Calculated properties

We ran HISS on La on Si's site with added H near the interface of nitrided SiO2 on the polar faces of 4H-SiC (2.9 Å into the 4H-SiC from interface 1 (4H-SiC Si face (0001), SiO₂ nitrided)) (remark: one site in one model; not checked against measurements) and found that its transition level above valence band of 4H-SiC (+1/0) is 0.98 eV and its transition level above valence band of 4H-SiC (0/-1) is 2.67 eV.
We ran r²SCAN on an O vacancy near the interface of Al2O3 on 4H-SiC(0001) (1.8 Å into the amorphous Al2O3 from interface 2, the C face, (000-1), of 4H-SiC against Al2O3, at a site bonded to 3 Al) (remark: one site in one model; the same calculation in HSE06 missed its lab check) and found that its transition level above valence band of 4H-SiC (+1/0) is 0.75 eV.